rev-vdW-DF2//r2SCAN+rVV10 predicts that the etch step (*Si)2(*SiCl)SnCl + Cl(g) → (*Si)2SnCl2 + *SiCl• (Cl• breaking the Sn-Si dimer bond, from the Sn side; Sn in place of the reacting Si atom) on Si(100)-(2×1):Cl with one Cl on each dimer atom (in-plane supercell area: 1.18 nm2) (remark: not checked against measurements; without the halogen atom's spin-orbit coupling) has an adsorption energy of the reactant in the initial state, negative when bound of -0.48 eV.
r2SCAN+rVV10 gives the reaction CoCp(CO)2 → Co(C5H5)(CO)* + CO (neutral ligand's displacement) on α-cristobalite SiO2(101) with 4.9 Q3 silanols (single Si-OH) per nm² (1.63 nm² simulation cell) (remark: not checked against measurements) a ΔE_ads before reaction (negative if bound) of -0.78 eV, an energy change on going from the separated reactants to the separated products of 1.45 eV, a reaction energy at the most stable site found, from separated reactants to separated products of 1.36 eV, a reaction energy from separated reactants to adsorbed products, before desorption of 1.11 eV and a desorption energy of the gas-phase product of 0.34 eV.